According to r²SCAN+rVV10, a Pd2Ge(10-10) [P-62m]/AlInP2(100) [P-4m2] [zincblende (110)] junction (remark: this method failed a lab check: work of separation) has a work of separation W_sep of 1.81 J/m^2.
According to r²SCAN+rVV10 with HSE06 band edges, ScNi2(100) [Fd-3m] deposited on BaS3(001) [P-42_1m] (remark: this method failed a lab check: a barrier's change between two metals on one substrate) has a Φ_Bn of 0.36 eV and a Φ_Bp of 2.09 eV.
At the r²SCAN+rVV10 level, I4/mcm Co2B(211) on P6/mmm ZrB2(0001) shows a work of separation W_sep of 5.18 J/m^2, a shortest nearest-neighbor distance across the interface of 2.37 Å and a contact potential across the interface of 0.29 eV.
At the r²SCAN+rVV10 level, P4/mmm TiAl(110) on P-4m2 Ga2AsP(100) [zincblende (110)] (remark: this method failed a lab check: work of separation) shows a work of separation W_sep of 1.91 J/m^2.
At the r²SCAN with HSE06 band edges level, the ZrPd3/SiGe(110) interface (remark: this method failed its lab check) shows a Φ_Bn of 0.73 eV and a Φ_Bp of 0.30 eV.
According to r²SCAN with HSE06 band edges, the TaC/CdZnTe2(001) interface (remark: this method failed a lab check: a barrier's change between two contacts on one III–V crystal; this method failed a lab check: a barrier's change between two nitrides or other such compounds on Si or Ge) has a Φ_Bn of -0.02 eV and a Φ_Bp of 1.49 eV.
At the DFT-HSE06 level, O as an interstitial at the interface of C49-TiSi2(131) on Si(111) (1.3×10¹⁴ per cm²) (remark: another sort of site lies lower; an idealized interface; the same calculation in r2SCAN failed its lab check) shows an electron barrier height of 0.83 eV and a Schottky barrier height to p-type material, φ_Bp of 0.32 eV.
At the r²SCAN+rVV10 level, Pnma GeSe(001) on Pnma SrH2(100) shows a work of separation W_sep of 0.45 J/m^2, a shortest nearest-neighbor distance across the interface of 1.66 Å and an interfacial dipole of 0.69 eV.